Computed values

compound & space group & theory & calculated energy gap [eV] & experiment \\
\hline
zircon-type V2ThPbO8 & I-4m2 & HSE06 hybrid DFT & 3.4 & - \\
monoclinic Ga4CaO7 & C2/c & DD-RSH-CAM with spin-orbit coupling & 6.5 & - \\
KLaPdO3 & Immm & TASK & 2.1 & - \\
monoclinic ordered Hf0.875Ti0.125O2 & P2 & DD-r²SCANH with spin-orbit coupling & 6.0 & - \\
InAl26P27 & F-43m & B3LYP & 3.0 & - \\
monoclinic strontium gallate & P21/c & DD-RSH-CAM with spin-orbit coupling & 6.9 & SrGa2O4 (phase not stated): optical gap 4.7 eV (optical absorption) \\
tetragonal SnGaSbO6 & P42nm & HSE06 hybrid DFT & 3.0 & - \\
monoclinic Sn4TiZr3O12 & Pm & HSE06 hybrid DFT & 3.5 & - \\
B-Ta2O5 & C2/c & HSE06 hybrid DFT & 4.7 & Ta2O5 (phase not stated): band gap 3.9 eV \\
trigonal Bi4SiSe7 & P-3m1 & HSE06 hybrid DFT & 0.8 & - \\
monoclinic tristrontium aluminate & P21/c & r²SCAN+rVV10 & 4.5 & Sr3Al2O6 (Pa-3): band gap 6.3 eV \\
BaMgTe2O7 & Ama2 & HSE06+D3 & 4.1 & - \\
zircon-type thorium(IV) silicate & - & HSE06 hybrid DFT & 7.0 & - \\
monoclinic Sn4(CO3)Cl6·H2O & P21/m & r²SCAN+rVV10 & 3.2 & - \\
monoclinic Sr4GeN4 & C2/c & HSE06 hybrid DFT & 2.0 & - \\
orthorhombic NbAgK2S4 & Fddd & an optimally tuned hybrid with spin-orbit coupling & 3.8 & - \\